According to optPBE-vdW, a (100)-oriented tetragonal Ga₄P₃Sb surface (#121) (slab thickness = 5.6 Å) (remark: doubtful: it includes the strain energy of another functional's geometry) has a specific surface energy of 1.0 J/m2.
According to HSE06, the (010) surface of BaCaZn (C2/m) (8.8 Å film) (remark: doubtful: it includes the strain energy of another functional's geometry) has a specific surface energy of 0.4 J/m2.
According to PBEsol, a (100)-oriented triclinic Cl₃Rb surface (#2) (slab thickness = 11.0 Å) has a specific surface energy of 0.1 J/m2.
According to BLYP, the (010) surface of Pb4S3Se (P21/m) (10.5 Å film) (remark: doubtful: it includes the strain energy of another functional's geometry) has a specific surface energy of 0.3 J/m2.